We ran r2SCAN meta-GGA on AcSbO4 (P21/c) and found that its calculated direct gap E_g,dir with spin-orbit coupling included is 3.41 eV.
When monoclinic Ba2 Cs2 O6 Te1 (C2/m, no. 12) is calculated with r2SCAN meta-GGA, the calculated direct gap E_g,dir with spin-orbit coupling included is 2.70 eV.